Simulation summary

Within r²SCAN + T-matrix and Boltzmann transport, H<sub>C</sub> in zinc-blende CSi (defect charge +3, concentration 1e20 cm⁻³, carrier-phonon scattering not included) (remark: this method missed its lab check on dopants that give free carriers; the defect's scattering is probably a little low; rough, as an atom is too loosely held to be harmonic) is found to have a κ<sub>lat</sub> at 300 K with boundary scattering (L = 20 nm) of 28.4 W m⁻¹ K⁻¹, a κ<sub>lat</sub> at 300 K with boundary scattering (L = 100 nm) of 56.9 W m⁻¹ K⁻¹ and a κ<sub>lat</sub> at 300 K with boundary scattering (L = 1000 nm) of 85.0 W m⁻¹ K⁻¹.